A selenium dopant on an arsenic site in K2SiAs2 (Ibam, #72) (1 in 12) was studied in GW (G0W0 from r2SCAN), where its theoretical E_gap (HOMO-LUMO) equals 1.100 eV.
LiSn2BiSe4 (P2/m, #10) was studied in r²SCAN, where its theoretical E_gap (HOMO-LUMO) equals 0.000 eV.
Within HISS, a tellurium dopant on a selenium site (next to 2 Mo and 1 Sn) in a sheet of SnMoSe4 (1 in 24) is found to have a theoretical E_gap (HOMO-LUMO) of 0.000 eV.
A neutral copper interstitial in CrAs2 (Pnn2, #34) (36-atom cell) was studied in SCAN+rVV10, where its theoretical E_gap (HOMO-LUMO) equals 0.000 eV.
Within HSE06, an aluminum dopant on a vanadium site in MgV2P2O10 (C2/m, #12) (1 in 6) is found to have a theoretical E_gap (HOMO-LUMO) of 2.539 eV, a net magnetic moment of the simulation cell (spin only) of 4 μB and a largest local spin magnetic moment μ_spin of 0.793 μB.
Within GGA-PBEsol, an arsenic dopant on a nickel site (site 2 of 3) in Ba6Ni5O15 (R32, #155) (1 in 5) is found to have a theoretical E_gap (HOMO-LUMO) of 0.000 eV.
Within vdW-DF-cx, a neutral Zn vacancy (site 5 of 6) in MgZn6Te7 (R3m) (42-atom cell) is found to have a theoretical E_gap (HOMO-LUMO) of 0.000 eV.
Within HSE06, Mg substituting for Al (site 1 of 4) in Al7P6As (Imm2) (1 in 14) is found to have a theoretical E_gap (HOMO-LUMO) of 0.000 eV.
Within LDA, Zr2TiS2Se4 (P3m1, #156) is found to have a theoretical E_gap (HOMO-LUMO) of 0.000 eV.
A neutral chlorine vacancy in TlCdSbCl6 (P312, #149) (27-atom cell) was studied in DSH, where its theoretical E_gap (HOMO-LUMO) equals 2.951 eV, its net magnetic moment of the simulation cell (spin only) equals 1 μB and its largest local spin magnetic moment μ_spin equals 0.614 μB.
In6GaN7 (R-3, #148) was studied in optB88-vdW, where its theoretical E_gap (HOMO-LUMO) equals 0.158 eV.
A neutral As vacancy (next to 3 Ga and 1 In) in InGaAsSb (P1) (32-atom cell) was studied in HSE06 (remark: doubtful: a label or description may not fit the structure that was computed), where its theoretical E_gap (HOMO-LUMO) equals 0.000 eV.